Simulation summary

At the HSE06 (relaxed in HSE06) level, interstitial chlorine in amorphous InGaZnO4 quenched at 270 K/ps (Fermi level at the conduction band minimum, against ½Cl2) (remark: a learned potential made the glass; not checked against measurements) shows a standard deviation of the site-dependent formation energy for the charge state q = -1 of 0.40 eV.